Simulation summary

Within rev-vdW-DF2//r2SCAN+rVV10, the etch step (*N)2(*NH)Si(NH2) + HBr(g) → (*N)2(*NH)SiBr + NH3(g) (HBr replacing NH2) on β-Si₃N₄(0001) terminated with 6.0 NH₂/nm² and 6.0 NH/nm² (1.50 nm² cell) (remark: r2SCAN+rVV10 missed its lab check on barriers; a higher saddle may lie on the way; the saddle covers only a later part of the step; the saddle covers only part of the step) is found to have a reverse barrier (from the adsorbed products) of 1.34 eV.
Within r2SCAN-D4//PBE0-D3(BJ), the gas-phase reaction La(NMe2)3 → La(NMe2)2 + NMe2 (remark: not checked against measurements) is found to have a bond dissociation enthalpy at 298 K of 308.7 kJ/mol.
the reaction 3 MoO2F2(g) + 2 CH3CH2I(g) → Mo(s) + 2 MoOF3(g) + 4 CO(g) + 5 H2(g) + 2 I(g) was studied in ωB97M(2) with measured sublimation enthalpies (remark: the same calculation in ωB97M-V missed its lab check), where its reaction enthalpy at 298 K equals 9.02 eV.
Within r2SCAN+rVV10, the reaction O-H* + HfCp(NMe2)3 → O-Hf(C5H5)(NMe2)2* + HNMe2 (first ligand exchange) on hydroxylated monoclinic ZrO2(001), with 7.5 bridging OH per nm² (1.07 nm² cell) (remark: not checked against measurements; a ligand has slipped in that state) is found to have an adsorption energy before reaction (negative if bound) of -1.37 eV.